Computed values

Formula, Symmetry, Functional, Calculated band gap [eV], experimental value
Al3Si33BC36, #8, DFT-HSE06, 2.93, -
ordered Ba0.5Sr0.5O, #123, DFT-HSE06, 3.59, -
Cu7S4, Pnma, DFT-HSE06, 0.00, "Cu1.75S (alloy, orthorhombic anilite, Pnma): optical gap 2.02 eV (direct-gap extrapolation, thermally evaporated film, Tauc plot)"
Ta3Hg2C2, #164, DFT-r2SCAN, 0.00, -
RuIrSn8, #21, DFT-r2SCAN, 0.00, -
YAs (yttrium arsenide), #194, DFT-HSE06, 0.00, -
PtSnSi22O48, #12, r²SCAN0, 6.17, -
GeNb4Se8, #186, r²SCAN+rVV10, 0.00, -
LiVSiS3, #162, DFT-HSE06, 3.33, -
SrMgCdP2, #11, DD-r²SCANH with spin-orbit coupling, 2.11, -
CaAl2C2, #164, GW (G₀W₀@r²SCAN), 1.86, -
Ba10La2Cu3O6N6, #12, DFT-r2SCAN, 0.00, -